* NbSeTe (space group No. 160): r2SCAN+rVV10 electrons per atom (filled shells, Nb 4d) 4.2, band centre from the Fermi level (filled shells, Nb 4d) -2.66 eV, electrons per atom (filled shells, Te 5s) 1.8, band centre from the Fermi level (filled shells, Te 5s) -11.17 eV, electrons per atom (filled shells, Te 5p) 4.1, band centre from the Fermi level (filled shells, Te 5p) -2.77 eV
* Al$_{4}$Zn$_{5}$ (space group No. 139): r2SCAN electrons per atom (filled shells, Zn 3d) 9.9, band centre from the Fermi level (filled shells, Zn 3d) -7.97 eV, electrons per atom (filled shells, Al 3p) 2.7, band centre from the Fermi level (filled shells, Al 3p) -4.47 eV
* Al$_{2}$GaNi$_{9}$ (space group No. 123): r2SCAN electrons per atom (filled shells, Ni 3d) 8.8, band centre from the Fermi level (filled shells, Ni 3d) -2.04 eV, electrons per atom (filled shells, Ga 4s) 1.3, band centre from the Fermi level (filled shells, Ga 4s) -7.40 eV, electrons per atom (filled shells, Ga 4p) 2.5, band centre from the Fermi level (filled shells, Ga 4p) -4.39 eV
* MnSbTe$_{4}$ (space group No. 12): r2SCAN+rVV10 electrons per atom (filled shells, Mn 3d) 5.5, band centre from the Fermi level (filled shells, Mn 3d) -3.31 eV, electrons per atom (filled shells, Sb 5s) 1.8, band centre from the Fermi level (filled shells, Sb 5s) -9.29 eV, electrons per atom (filled shells, Sb 5p) 2.9, electrons per atom (filled shells, Te 5s) 1.9
* 1T-zirconium disulfide: r2SCAN+rVV10 electrons per atom (filled shells, Zr 4d) 2.6, electrons per atom (filled shells, S 3p) 4.6, band centre from the valence band top (filled shells, S 3p) -2.39 eV
* ScTa2Ru3 (space group P4/mmm): r2SCAN electrons per atom (filled shells, Sc 3d) 1.8, band centre from the Fermi level (filled shells, Sc 3d) -2.77 eV, electrons per atom (filled shells, Ta 5d) 3.7, band centre from the Fermi level (filled shells, Ta 5d) -3.79 eV, electrons per atom (filled shells, Ru 4d) 7.4, band centre from the Fermi level (filled shells, Ru 4d) -3.41 eV
* Ge$_{2}$LaMgRu$_{2}$ (space group No. 99): r2SCAN electrons per atom (filled shells, Ge 4s) 1.4, band centre from the Fermi level (filled shells, Ge 4s) -9.25 eV, electrons per atom (filled shells, Ge 4p) 2.9, band centre from the Fermi level (filled shells, Ge 4p) -3.39 eV
* Ce$_{3}$Pb$_{2}$Sn$_{5}$ (space group No. 65): r2SCAN electrons per atom (filled shells, Pb 6p) 2.3, band centre from the Fermi level (filled shells, Pb 6p) -2.58 eV, electrons per atom (filled shells, Sn 5s) 1.5, band centre from the Fermi level (filled shells, Sn 5s) -6.97 eV, electrons per atom (filled shells, Sn 5p) 2.5, band centre from the Fermi level (filled shells, Sn 5p) -2.26 eV